Within PBEsol, the (101) face of tetragonal La2Y4Sn3O2 [#139] (d_slab = 13.7 Å) is found to have an E_vac − EF of 2.62 eV. Within r2SCAN, the (0001) face of rhombohedral V4Mo3 [#166] (d_slab = 12.4 Å) is found to have an E_vac − EF of 3.88 eV. Within HSE12s, the (10-10) surface of Mo3Co3Al2 [R32] (4.0 Å film) is found to have an E_vac − EF of 4.13 eV. Within HSE06, the (101) face of tetragonal Co3Si [#140] (d_slab = 4.0 Å) (remark: doubtful) is found to have an E_vac − EF of 4.57 eV. The (100) face of tetragonal La2Sc2BiSb [#107] (d_slab = 9.0 Å) was studied in r2SCAN, where its E_vac − EF equals 3.27 eV. Within HSE06+D3(BJ), a two-dimensional (2D) nanosheet of monoclinic TaMo2S6 [#8] (2-layer-thick film) is found to have an E_vac − EF of 6.09 eV. The (100) surface of ZrVSb [I4/mmm] (8.0 Å film) was studied in r2SCAN, where its E_vac − EF equals 4.20 eV. The (10-10) surface of Y2Ir3Ga [P63/mmc] (14.2 Å film) was studied in PBEsol, where its E_vac − EF equals 3.57 eV. The (10-10) face of hexagonal tantalum monoarsenide (TaAs) [#194] (d_slab = 17.3 Å) was studied in r²SCAN+SOC, where its E_vac − EF equals 4.45 eV. Within TM, the (100) face of tetragonal YPtZnAl2 [#107] (d_slab = 12.2 Å) is found to have an E_vac − EF of 4.25 eV. The (11-20) face of trigonal dicobalt nitride (Co2N) [#162] (d_slab = 4.6 Å) was studied in PBEsol, where its E_vac − EF equals 4.51 eV. Within LDA, the (001) face of cubic WAl [#227] (d_slab = 10.9 Å) is found to have an E_vac − EF of 3.98 eV.